First-principles data

| Compound | Case | Theory | Remark | Surface formation energy [J/m^2] |
|---|---|---|---|---|
| D019 InTi3 (0001) | 7.1 Å film | PBE | doubtful: it includes the strain energy of another functional's geometry | 1.73 |